When MnPt2Al4 in R-3m, #166 is calculated with r²SCAN, the heat of formation is -0.89 eV/atom.
When K4Ac3PuTe8 in R-3m, #166 is calculated with r2SCAN+rVV10, the heat of formation is -1.68 eV/atom.
We ran r²SCAN on Zr2TiAs2 in P4/mbm, #127 and found that its heat of formation is -1.08 eV/atom.
We ran r²SCAN on Ag3CuRh2O6 in C2/m, #12 and found that its heat of formation is -0.67 eV/atom.